Calculations on In₄Se₃S (P3m1) with SevenNet-0+D3(BJ) (machine-learned potential) yield an elastic stiffness constant C44 of 6.49 GPa.
With GGA-PBEsol, we obtain for Ta₂NbAl₉ (Fmmm) a DOS within ~0.4 eV of E_F of 0.182 states/eV per atom.
Calculations on MgAu₂C₂ (P-3m1) with revPBE yield an average volume per atom of 14.8 Å³ per atom.
With PET-OMat-S+D3(BJ) (machine-learned potential), we obtain for In₈Te₄Se₃S (P3m1) a lowest Γ-point phonon frequency excluding acoustic modes (imaginary reported as negative) of 11.44 1/cm.
With PBE0, we obtain for Al₄Te₂SeS (Pm) a computed bandgap of 2.84 eV.
With GGA-PBE, we obtain for RbV₂O₅ (Pmmn) (remark: doubtful: it includes the strain energy of another functional's geometry) a formation energy per atom of -2.37 eV per atom.
Calculations on Ru (P63/mmc) with GGA-PBEsol yield an average volume per atom of 13.4 Å³ per atom.
With DFT-LDA, we obtain for MgCdZn₂O₄ (C2) (atomic ordering with C2 symmetry) a formation energy per atom of -1.73 eV per atom.
Calculations on Fe₃Sn (Fm-3m) with PET-OMat-S (machine-learned potential) (remark: without LO-TO splitting) yield a top zone-centre optical mode of 241 1/cm.
With optB88-vdW, we obtain for TaWSSe₃ (P3m1) (remark: doubtful: it includes the strain energy of another functional's geometry) a formation energy per atom of -0.76 eV per atom.
With PBE+D3(BJ), we obtain for MoTeSe (R3m) (under biaxial strain of +2% in the (0001) plane) an a of 3.456 angstrom, a c lattice constant of 19.33 angstrom, a mass density of 7.537 g/cm³, an average nearest-neighbor distance of 2.607 angstrom, a shortest Se–X distance (X in the first shell) of 2.552 angstrom and a longest Se bond length in the first coordination shell of 2.552 angstrom.
With GGA-PBEsol, we obtain for CaPbZr2O6 (P4mm) an energy relative to the P4/mmm phase of -51.17 meV atom⁻¹.